rev-vdW-DF2 run on bare Cu(100), ordered monolayer of the carboxylic acid C19H38O2 (R-COOH → RCOO* + ½ H2, R = octadecyl), 5.26 molecules per nm², 2 per cell (remark: not checked against measurements) finished: reaction energy per molecule (from the uncoated surface and the gas, negative if favourable) = -2.41 eV, reaction energy per area (from the uncoated surface and the gas, negative if favourable) = -12.7 eV/nm², work function of the uncoated surface = 4.83 eV